DFT results

FeSeS (Pmn2₁), (001)-oriented surface, S termination above Fe, from the bulk band edges | r²SCAN | valence band maximum below the vacuum level 5.8 eV